Calculated properties

Within PET-OMat-S (machine-learned potential), monoclinic Ba2Sr2SnS5 (Cm) is found to have a formation energy from the elements of -1.76 eV per atom.
Within PBEsol, tetragonal CsAuS2 (P4/mbm) is found to have a formation energy from the elements of -0.61 eV per atom.
Within PBEsol, orthorhombic Fe5Ga3 (Cmmm) is found to have a formation energy from the elements of -0.13 eV per atom.
Within r2SCAN, monoclinic Zn2Si2PSb2As (C2) (remark: doubtful: it includes the strain energy of another functional's geometry) is found to have a formation energy from the elements of -0.13 eV per atom.
Y2PdGa (P4/mmm) was studied in r2SCAN, where its formation energy from the elements equals -0.79 eV per atom.
Within r2SCAN, orthorhombic Ti2Ru (Cmcm) is found to have a formation energy from the elements of -0.59 eV per atom.
Within SCAN, cubic BeHg3S4 (P-43m) is found to have a formation energy from the elements of -0.40 eV per atom.
Within r2SCAN, SrNi2F6 (P-31m) is found to have a formation energy from the elements of -2.90 eV per atom.